Crystal; System; Functional; Remark; log₁₀ K_bind (25 °C); ΔrG⦵(25 °C) [kJ/mol]
the aqueous equilibrium [Ru(H2O)6]³⁺ + NCS⁻ ⇌ [Ru(NCS)(H2O)5]²⁺ + H2O; ligand, in any protonation state: thiocyanate; ωB97M-V/SMD//B3LYP-D4 with 12 explicit outer waters; "this method missed its lab check; the method's mean absolute error on like measurements is 1.8 log units"; 4.8; -27.5